DFT results

We ran MACE-MPA-0 (machine-learned potential) on rhombohedral ordered Si2.5Ge1.5C (space group R3m, rhombohedral) and found that its average volume per atom is 16.7 A^3/atom.
We ran SCAN on monoclinic Pb2HgO2Cl2 (space group C2/m, monoclinic) and found that its median of the energy distribution of optical transitions is 6.387 eV.